Within r2SCAN, Li3SrVN3 (R-3) is found to have a mean Bader atomic volume of lithium of 3.1 Å³, a mean Bader atomic volume of strontium of 17.4 Å³, a mean Bader atomic volume of vanadium of 10.9 Å³ and a mean Bader atomic volume of nitrogen of 19.5 Å³.